Computed values

[LDA] Mg8Ag2In (010) (Imm2), thickness t = 21.3 Å: density of states N(E) averaged over approximately EF ± 0.2 eV = 0.385 states/eV per atom
[PBEsol] CaAu2GaAl (I-4m2): elastic stiffness coefficient c33 = 132.1 GPa, elastic stiffness coefficient c44 = 30.49 GPa, Hill-averaged Poisson ratio = 0.408
[PET-OMat-S (machine-learned potential)] HfZr3Bi4 (Pmmn), As on the Bi site (site 1 of 3), sublattice concentration 1/16 (remark: doubtful: it relaxed to a cell whose proportions differ from the given one's by over 8%): ΔE_sub = -1.21 eV
[HSE06] Au4Cu2Zn3 (C2/m): formation enthalpy = -0.18 eV per atom
[LDA] InTeS2 (R-3m), (11-20) surface, 3.8 Å film (remark: doubtful: the k-points may have missed a band edge, or a crossing of bands): density of states N(E) averaged over approximately EF ± 0.2 eV = 0.173 states/eV per atom
[r2SCAN] ScCoFeGe2 (100) (I-4m2), thickness t = 5.8 Å (remark: doubtful: the cell isn't fully relaxed): WF = 4.18 eV
[PBEsol] SnGe4 (C2/m), Al substituting for Sn, 1 in 6: ΔE_sub = -0.29 eV
[r2SCAN] Y2HfN3 (I4/mmm), neutral N vacancy defect (next to 4 Hf and 2 Y), vs. pure elements, 30 atoms/cell: E_f = 3.91 eV
[PBEsol] In3PSb2 (11-20) (P-3m1), thickness t = 8.0 Å: surface formation energy = 0.55 J m⁻²
[HSE06] Ti3Ni3GeSi2, (10-10) film, about 10 Å thick (on the ordered crystal's own axes): WF = 3.60 eV
[HSE06] Ta2SnO6 (010) (C2/m), thickness t = 7.7 Å: surface formation energy = 0.54 J m⁻²
[r2SCAN] Ni2CoCu5Al8 (Amm2): formation enthalpy = -0.40 eV per atom
[AM05] MnCo2Sn (Fm-3m), Bi substituting for Mn, 1 in 8: density of states N(E) averaged over approximately EF ± 0.4 eV = 0.481 states/eV per atom, spin polarisation near the Fermi level = 22.20 %, total spin moment per cell = 38.16 μB, maximum local spin moment = 3.233 μB
[DSH] MgCdZnTe3 (Imm2), Se on the Te site (next to 2 Mg and 2 Zn), sublattice concentration 1/15: computed largest Eg near the Fermi energy = 2.568 eV, computed energy of the lowest unoccupied state relative to the highest occupied state = 2.568 eV
[N12] Rb2AsOF5 (100) (I4mm), thickness t = 11.8 Å (remark: doubtful: it includes the strain energy of another functional's geometry): surface formation energy = 0.11 J m⁻²
[PBEsol] chromium gallium carbide MAX phase, Cu on the Cr site, sublattice concentration 1/16 (remark: doubtful): ΔE_sub = 1.36 eV